Computed values

r²SCAN+U run on SrCaFeNbO6 in F-43m finished: electrons per atom (filled shells, Fe 3d) = 5.6, band centre from the valence band top (filled shells, Fe 3d) = -5.40 eV, electrons per atom (filled shells, Nb 4d) = 2.6, band centre from the valence band top (filled shells, Nb 4d) = -3.95 eV, electrons per atom (filled shells, O 2p) = 5.1, band centre from the valence band top (filled shells, O 2p) = -2.36 eV
r²SCAN+rVV10 run on BaAu2GeSe2S2 in C2 finished: electrons per atom (filled shells, Ge 4p) = 2.2, electrons per atom (filled shells, Se 4p) = 4.7, band centre from the valence band top (filled shells, Se 4p) = -3.35 eV, electrons per atom (filled shells, S 3p) = 4.8, band centre from the valence band top (filled shells, S 3p) = -3.62 eV